Computed values

r2SCAN+rVV10 predicts that Ca substituting for Ga in β-GaS [P63/mmc] (1 in 16) has a M_tot per cell of 1 μ_B and a largest atomic spin magnetic moment of 0.226 μ_B.
r2SCAN meta-GGA predicts that a neutral Mn vacancy in Sc2MnNiO6 [P21/c] (40-atom cell) (remark: not the ground state) has a M_tot per cell of 13 μ_B and a largest atomic spin magnetic moment of 2.755 μ_B.
GGA-PBEsol predicts that Ta at the Hf position in Y2HfO5 [C2/c, monoclinic] (site fraction 1/4) has a M_tot per cell of 1 μ_B and a largest atomic spin magnetic moment of 0.335 μ_B.
optB88-vdW gives P at the O position (next to 4 La) in La2Zr2O7 pyrochlore (site fraction 1/28) a M_tot per cell of 1 μ_B and a largest atomic spin magnetic moment of 0.535 μ_B.
GGA-PBEsol predicts that Sb at the S position (site 2 of 3) in BeY3CrS7 [P6_3, hexagonal] (site fraction 1/14) (remark: not the ground state) has a M_tot per cell of 5.011 μ_B and a largest atomic spin magnetic moment of 2.580 μ_B.
HISS predicts that a neutral Sb vacancy in CrPt6Sb [P4/mmm] (32-atom cell) (remark: doubtful) has a M_tot per cell of 20.13 μ_B.
HSE06 hybrid DFT gives Sn at the Te position in altaite (PbTe) (site fraction 1/16) a M_tot per cell of 2 μ_B and a largest atomic spin magnetic moment of 0.437 μ_B.
GGA-PBEsol predicts that Ga at the Cd position in Pb5CdS6 [P-3m1, trigonal] (site fraction 1/4) (remark: doubtful: the moment doesn't fit the electron count, so bands are partly filled on this k-mesh) has a M_tot per cell of 0.778 μ_B and a largest atomic spin magnetic moment of 0.177 μ_B.
mBEEF predicts that vanadium at the Cu position in delafossite LaCuO2 [R-3m, rhombohedral] (site fraction 1/8) has a M_tot per cell of 2 μ_B.
optPBE-vdW gives N at the O position (site 1 of 3) in ordered Sr0.5Ca0.5Al2O4 [Imm2, orthorhombic] (site fraction 1/24) a M_tot per cell of 1 μ_B and a largest atomic spin magnetic moment of 0.521 μ_B.
r2SCAN meta-GGA gives Cu substituting for Mg in MgZnS2 [P3m1] (1 in 9) a M_tot per cell of 0.999 μ_B and a largest atomic spin magnetic moment of 0.408 μ_B.
TASK gives Ge substituting for B in Mg3BN3 [P63/mmc] (25% Ge) a M_tot per cell of 1.048 μ_B and a largest atomic spin magnetic moment of 0.195 μ_B.
AM05 gives Al at the vanadium position in NbVO5 [Pnma, orthorhombic] (site fraction 1/4) (remark: doubtful: the moment doesn't fit the electron count, so bands are partly filled on this k-mesh) a M_tot per cell of 1.074 μ_B and a largest atomic spin magnetic moment of 0.166 μ_B.
MS2 predicts that Br substituting for Te (6-fold site) in Te4O9 [R-3] (1 in 8) has a M_tot per cell of 1 μ_B and a largest atomic spin magnetic moment of 0.155 μ_B.
TASK predicts that O at the N position in a sheet of AlB2N3 (O doping level: 16.7%) has a M_tot per cell of 1 μ_B and a largest atomic spin magnetic moment of 0.204 μ_B.
GGA-PBEsol predicts that Br substituting for Cl in Ba3Tb2O5Cl2 [I4/mmm] (1 in 4) has a M_tot per cell of 24 μ_B and a largest atomic spin magnetic moment of 5.770 μ_B.